formula; case; method; remark; initial-state In 1s binding-energy shift (relative to its element's mean in the defect-free film) [eV]; initial-state In 1s binding-energy shift (relative to the same atom without the defect) [eV]
amorphous InGaZnO4; "In atom (bonded to 6 O; 2.90 Å from the defect) at interstitial H (charge -1; as a hydroxyl; nearest metals Zn at 2.4 Å, Ga at 2.7 Å, In at 2.8 Å, In at 2.9 Å and Zn at 3.3 Å)"; DFT-r2SCAN; "not checked against measurements; a learned potential made the glass; metals trap two of the electrons, and in HSE06 such forms are almost never as stable as charge +1; includes a lasting rearrangement of the glass; without the cell's charged background, about 0.2 eV higher per unit of positive charge; with the core hole its sign may differ"; -0.13; 0.35